Sr3Zr2Se7 (I4/mmm) was studied in GAM, where its volume equals 30 Å³ per atom. Within DFT-r2SCAN, orthorhombic CuZnGa2 (Cmcm) is found to have a volume of 15 Å³ per atom. Within DFT-r2SCAN, tetragonal Mn2Ti2CSi2 (I4/mmm) (remark: doubtful) is found to have a volume of 13 Å³ per atom. Within DFT-r2SCAN, AgNiIn2 (P3m1) (at 8 GPa) is found to have a volume of 18 Å³ per atom.